[rev-vdW-DF2] ZrSnSSe3 in P3m1, trigonal, +1.2% biaxial strain in the (0001) plane: mean atomic volume = 25.6 Å3/atom
[DFT (PBEsol)] PbSiS3 in R3c, -1% uniaxial strain along [0001]: mean atomic volume = 26.6 Å3/atom